Task: estimate the HSE06 result for Sc2GaP in R-3m.
Answer: mean density of states in a window of roughly ±0.2 eV centred on E$_{F}$ 0.326 states/eV per atom and avg. Fermi velocity v$_{F}$ 6.748 10⁵ m/s

Q: What does BEEF-vdW give for cubic Ti$_{4}$C$_{3}$N in Pm$\bar{3}$m, #221?
A: The mean density of states in a window of roughly ±0.2 eV centred on E$_{F}$ is 0.233 states/eV per atom, the modulus of rigidity (Hill average) is 195.3 GPa, the VRH Young's modulus is 467.5 GPa, the elastic stiffness constant C$_{11}$ is 539.0 GPa, the elastic stiffness constant C$_{12}$ is 116.0 GPa and the elastic stiffness constant C$_{44}$ is 185.2 GPa.

Task: estimate the WC result for BaMgPtGe2 in I-4m2.
Answer: mean density of states in a window of roughly ±0.2 eV centred on E$_{F}$ 0.406 states/eV per atom

Task: estimate the BEEF-vdW result for trigonal B$_{3}$N$_{2}$As in P3m1, #156.
Answer: mean density of states in a window of roughly ±0.2 eV centred on E$_{F}$ 0.083 states/eV per atom

Task: estimate the HSE03+SOC result for tetragonal NbRuNiAl in I$\bar{4}$m2, #119 (P = 4 GPa).
Answer: mean density of states in a window of roughly ±0.2 eV centred on E$_{F}$ 0.193 states/eV per atom and avg. Fermi velocity v$_{F}$ 2.682 10⁵ m/s

Task: estimate the TM result for hexagonal RbBC in P6$_{3}$/mmc, #194.
Answer: mean density of states in a window of roughly ±0.2 eV centred on E$_{F}$ 0.057 states/eV per atom

Q: What does r2SCAN give for tetragonal BaSrTa$_{2}$O$_{6}$ in P4/mmm, #123?
A: The mean density of states in a window of roughly ±0.2 eV centred on E$_{F}$ is 0.244 states/eV per atom.

Task: estimate the r2SCAN result for tetragonal TiNi$_{2}$B$_{2}$ in I4/mmm, #139.
Answer: mean density of states in a window of roughly ±0.2 eV centred on E$_{F}$ 0.545 states/eV per atom, orientationally averaged unscreened plasma frequency 4.975 eV, in-plane Drude plasma frequency 4.020 eV, bare c-axis plasma frequency ω$_{p}$,c 6.476 eV, ρ$_{0λ}$ averaged over transport directions 8.939 10⁻¹⁶ Ω m² and bulk resistivity × MFP, basal plane 11.78 10⁻¹⁶ Ω m²

Q: What does WC give for orthorhombic Si$_{3}$C in Imm2, #44 (ε$_{biax}$ = -4.5% in the (001) plane)?
A: The mean density of states in a window of roughly ±0.2 eV centred on E$_{F}$ is 0.222 states/eV per atom.

Task: estimate the vdW-DF2 result for rhombohedral MoRu$_{4}$Co in R3, #146.
Answer: mean density of states in a window of roughly ±0.2 eV centred on E$_{F}$ 1.233 states/eV per atom

Task: estimate the r2SCAN+SOC result for orthorhombic HfNb$_{5}$ in Cmmm, #65 (P = 7.5 GPa).
Answer: mean density of states in a window of roughly ±0.2 eV centred on E$_{F}$ 1.316 states/eV per atom

Q: What does TM give for NbPt2 in Immm?
A: The mean density of states in a window of roughly ±0.2 eV centred on E$_{F}$ is 0.533 states/eV per atom and the avg. Fermi velocity v$_{F}$ is 6.243 10⁵ m/s.